Calculated properties

Q: What does rev-vdW-DF2 give for H2O2* decomposition to 2 OH* on the acetylacetonate-covered Mo(110) surface (2.3 ligands/nm²) (1.75 nm² cell, acac: acetylacetonate) (remark: this method missed its lab check on clean surfaces' barriers; the layer has a lower arrangement that the search missed; no saddle, as the path falls straight to the products; a reactant or product has no intact minimum)?
A: The highest energy on the proposed pathway, relative to the vapor-phase reactant is -1.01 eV.

Task: estimate the r2SCAN + harmonic transition-state theory result for an additional B atom in a-Ti60Ni40 (mean across supercells, quantum tunneling not included) (remark: not checked against measurements; a site's energy may be too low, if the glass itself settled; a most stable site has a host atom moved to another place, and a lower one may have been missed; the chain of hops may not join up in DFT; a learned potential made the glass; may be off by several orders of magnitude).
Answer: base-10 logarithm of the diffusivity in m²/s at 25 °C -35.9, base-10 logarithm of the diffusivity in m²/s at 100 °C -30.0 and base-10 logarithm of the diffusivity in m²/s at 400 °C -19.5

Q: What does HSE06 on r2SCAN geometries give for an O atom (bonded to 2 Ga and 2 Zn at 1.85 to 2.11 Å) in amorphous Ga-Zn oxide (Ga:Zn = 2:1) (defect-free, quenched sample 7) (remark: such values missed their lab check; a learned potential made the glass)?
A: The ¹⁷O NMR quadrupolar coupling parameter C_Q is 3.31 MHz.

Q: What does r2SCAN+rVV10 give for a short-circuited capacitor of tetragonal P4mm PbZr0.5Ti0.5O3(001) with Ni-terminated NiAl(001) electrodes (16 cation planes thick, ending in (Zr,Ti)O2 below and PbO above, ordered alloy, CsCl-type NiAl strained to fit the film, abrupt single-domain model, polarized away from the top interface) (remark: the same calculation in HSE06 missed its lab check; carriers spilled into the film in r2SCAN+rVV10, so barriers and fields reflect a pinned band edge, not the interface)?
A: The electron barrier height for polarization directed away from the interface is 1.65 eV, the electron barrier Φ_e at the interface with positive bound polarization charge is -0.12 eV, the p-type Schottky barrier with polarisation pointing away from the interface is 1.18 eV and the Schottky barrier for holes Φ_Bp (P toward the contact) is 2.95 eV.

Q: What does r2SCAN+rVV10 with HSE06 band edges + a polaron self-interaction correction give for K on Cd's site in Mg3CdTe4 (P-43m) (an ordered alloy) (remark: not converged with the cell's size; such peaks were too low in GaN; this method missed its lab check on levels)?
A: The PL peak position for radiative electron capture by the 0 charge state is 1.57 eV.

Q: What does r2SCAN with HSE06 band edges give for the point defect Mn_i in tetragonal BaTiO3 (remark: the perfect host is probably unstable at 0 K; a lower state may be missing)?
A: The ZPL for capture of a valence-band hole (initial charge state +2) is 2.76 eV, the reorganisation energy λ for hole capture by a centre of charge +2 is 0.43 eV, the mean phonon energy E_ph for capture of a hole by the +2 charge state is 72 meV, the lower limit of the Huang-Rhys parameter for hole capture at q = +2 is 6.0, the crossing-point barrier for nonradiative multiphonon hole capture by the center in charge state +2 is 3.15 eV and the spectral width of the emission at T = 300 K (h⁺ capture, initial q = +2) is 0.44 eV.

Q: What does PBEsol give for the polar Pca2₁ phase of Hf0.5Zr0.5O2 with 12.5 cat.% Ti (biaxially strained (+2%) (111) film, one Hf14Zr14Ti4O64 special quasi-random supercell, monodomain state, direction 1 the long axis and direction 3 the polar axis, with P measured from fluorite) (remark: not checked against measurements)?
A: The elastic constant C44 is 73 GPa, the elastic constant C55 is 25 GPa and the elastic constant C66 is 91 GPa.

Task: estimate the transition-state theory on HSE06-D3(BJ)//r2SCAN+rVV10 result for the etch step (*O)3SiCl + HF(g) + NH3(g) → (*O)2SiClF + *OH + NH3(g) (HF breaking the Si-O back bond, with NH3 as the proton's relay) on α-cristobalite SiO2(101) surface with a coverage of 4.9 Cl/nm² (1.63 nm² supercell) (remark: r2SCAN+rVV10 missed its lab check on barriers; the products lie above the transition state).
Answer: log₁₀[k(25 °C)/s⁻¹] for reaction from the adsorbed complex -1.1, log₁₀[k(250 °C)/s⁻¹] for reaction from the adsorbed complex 4.1 and log₁₀[k(600 °C)/s⁻¹] for reaction from the adsorbed complex 6.8

Q: What does harmonic transition-state theory on rev-vdW-DF2 give for the reaction N2H4* → 2 NH2* on Ir(211) precovered with 1.6 (Cp) per nm² (1.82 nm² cell) (remark: this method missed its lab check on clean surfaces' barriers)?
A: The log10 of the forward rate constant in s⁻¹ at 200 °C is 12.0, the log10 of the forward rate constant in s⁻¹ at 300 °C is 12.3, the log10 of the forward rate constant in s⁻¹ at 400 °C is 12.5 and the log10 of the reverse rate coefficient in s⁻¹ per surface site at 300 °C, for unit coverages of the reacting species is -10.2.

Task: estimate the HSE06 result for an Al vacancy near the interface of SiO2 on the polar faces of Al0.25Ga0.75N (5.8 Å into the Al0.25Ga0.75N from interface 1, the metal face, (0001), of Al0.25Ga0.75N against SiO2, at a site bonded to 4 N) (remark: one site in one model).
Answer: total spin magnetic moment (q = -2) 1 μ_B, shortest N-N distance across the vacancy in charge state -2 3.44 Å and largest atomic Hirshfeld spin population, on N, charge state -2 0.75 μ_B

Q: What does LAK on r2SCAN geometries give for InAlP2:Mg (P-4m2, 12.5% of Al sites, [Mg] = 1.4×10²¹ cm⁻³) (periodically doped ordered alloy, neutral impurities, r2SCAN cell parameters from before doping, excluding SOC) (remark: not checked against measurements)?
A: The E_VBM − E_F of the pure host at equal hole concentration with a homogeneous compensating background charge is 0.279 eV.

Task: estimate the PBEsol ΔSCF on HSE06 geometries result for an N atom (bonded to 1 H at 1.02 Å and 2 Si at 1.75 to 1.81 Å; 2.7 Å from the defect's centre; 2.2 Å into the amorphous Si3N4 from the interface at the N face (000-1) of Al0.25Ga0.75N) at an N vacancy (charge 0; spin moment 1 μB; 3.7 Å into the amorphous Si3N4 from the interface at the N face (000-1) of Al0.25Ga0.75N) in a stack of Si3N4 on polar-face Al0.25Ga0.75N (remark: atoms' shifts narrowly missed their lab check; one small model of the interface; the mean of any spin-split line; the carrier is trapped on other atoms nearby).
Answer: ΔBE (N 1s, same atom, with defect minus without) -0.03 eV

Task: estimate the transition-state theory on RPBE with r2SCAN+rVV10's prefactor result for a lone B adatom on W-terminated WC(0001) with nothing else adsorbed (remark: the same calculation in r2SCAN+rVV10 missed its lab check on barriers).
Answer: jump rate per path along the easiest diffusion direction at 25 °C 9.1e+09 s⁻¹, jump rate per path along the easiest diffusion direction at 100 °C 3.4e+10 s⁻¹, jump rate per path along the easiest diffusion direction at 250 °C 1.5e+11 s⁻¹ and jump rate per path along the easiest diffusion direction at 400 °C 3.6e+11 s⁻¹

Task: estimate the ωB97M-V/SMD//B3LYP-D4 result for the second transition state in the aqueous cleavage of the Si-Si bond of Si(SiH3)F2-SiH3 (a cluster model of silicon) by F⁻ (6 further explicit waters, etchant at 1 mol/L, associative path; at this point: Si-Si breaks).
Answer: Si–Si(leaving group) Wiberg bond index 0.13, IAO atomic charge at the Si centre 1.59 e and IAO partial charge of the leaving silicon atom -0.24 e

Task: estimate the harmonic transition-state theory on optB88-vdW//rev-vdW-DF2 result for the reaction Ru(C2H5)Cp(CO)2* + O* → Ru(cyclo[CCHCHCHCH])(C2H5)(CO)2* + OH* on Ru(0001) precovered with 7.5 O per nm² (1.59 nm² surface supercell) (remark: the same calculation in rev-vdW-DF2 missed its lab check on clean surfaces' barriers; an adsorbed state may be short-lived; may be too fast, as any rise to the separated fragments isn't counted).
Answer: log₁₀(k_1/s⁻¹), forward step, per site with θ = 1 for each adsorbed reactant, T = 200 °C 4.2, log₁₀(k_1/s⁻¹), forward step, per site with θ = 1 for each adsorbed reactant, T = 300 °C 5.6 and log₁₀(k_1/s⁻¹), forward step, per site with θ = 1 for each adsorbed reactant, T = 400 °C 6.7

Q: What does ωB97M-V//r2SCAN+rVV10 give for SiH2I2 on Si(100)-(2×1) bearing a NH2–H pair on every dimer in the same-side (non-alternating) arrangement along the row (molecular adsorption, coverage 0.85 nm⁻²) (remark: not checked against measurements; at best metastable, as a reacted form is lower in r2SCAN+rVV10)?
A: The E_slab+ads − E_slab − E_ads,free is -0.63 eV.